HSEsol predicts that HfCl2IBr (Pc) (remark: doubtful: it includes the strain energy of another functional's geometry) has an alloy formation enthalpy from the P2/c parent compounds HfCl<sub>2</sub>Br<sub>2</sub> and HfCl<sub>2</sub>I<sub>2</sub> of 1.485 meV/atom.